DFT results

Crystal, Space group, System, Method, Remark, "Nearest-neighbour distance d_NN of B (neighbour: Se), charge +2 [Å]", Magnitude of the B displacement from its lattice site for defect charge +2 [Å], "Nearest-neighbour distance d_NN of B (neighbour: Zn), charge 0 [Å]", Magnitude of the B displacement from its lattice site for defect charge 0 [Å], "Nearest-neighbour distance d_NN of B (neighbour: Zn), charge -1 [Å]", Magnitude of the B displacement from its lattice site for defect charge -1 [Å]
ordered Mg0.25Zn0.75Se, "P-43m, #215", "point defect B_Se, ordered phase of the alloy", DD-RSH-CAM, this charge state isn't settled, 2.05, 2.07, 2.28, 0.06, 2.07, 0.12